Computed values

* zincblende GaP [F-43m, No. 216], (H_i–V_Ga) defect complex, charge 0, spin 1, about C3v symmetry, nucleus: Ga with 4 P at 2.36 Å, 4.6 Å from the atom with the most spin, mean of 3 alike: HSE06 (remark: the isotropic part lacks core polarization) principal ⁶⁹Ga hyperfine value (smallest in size) -5.10 MHz, principal ⁶⁹Ga hyperfine value (middle in size) -5.28 MHz, principal ⁶⁹Ga hyperfine value (largest in size) -5.60 MHz
* wurtzite GaN, (Li_Ga–Al_Ga) defect complex, charge 0, spin 1, about C1 symmetry, nucleus: Ga with 4 N at 1.92 to 1.96 Å, 1.96 Å from the atom with the most spin: HSE06 (remark: the isotropic part lacks core polarization) principal ⁶⁹Ga hyperfine value (smallest in size) -44.5 MHz, principal ⁶⁹Ga hyperfine value (middle in size) -47.5 MHz, principal ⁶⁹Ga hyperfine value (largest in size) -48.5 MHz
* zincblende GaAs [F-43m, No. 216], W_Ga, charge 0, spin 1/2, about D2d symmetry, nucleus: Ga with 4 As at 2.45 to 2.47 Å, 4.02 Å from the atom with the most spin, mean of 4 alike: HSE06 (remark: the ground state is unsure; the isotropic part lacks core polarization) principal ⁶⁹Ga hyperfine value (smallest in size) 126 MHz, principal ⁶⁹Ga hyperfine value (middle in size) 126 MHz, principal ⁶⁹Ga hyperfine value (largest in size) 145 MHz
* beta-Ga2O3, (V_O–Ca_Ga) defect complex, charge +3, spin 1, on the Ga site with 4 O at a mean 1.84 Å and the O site with 3 Ga at a mean 1.91 Å, about C1 symmetry, nucleus: Ga with 4 O at 1.83 to 1.85 Å, 3.32 Å from the atom with the most spin: HSE06 (remark: the isotropic part lacks core polarization) principal ⁶⁹Ga hyperfine value (smallest in size) -14.3 MHz, principal ⁶⁹Ga hyperfine value (middle in size) -15.4 MHz, principal ⁶⁹Ga hyperfine value (largest in size) -15.5 MHz